Formula; Symmetry; System; Method; Formation energy [eV]
Sr5Al6; P-6m2; neutral Sr vacancy (16-fold site), 33-atom cell, Al-rich; DFT (PBEsol); 1.08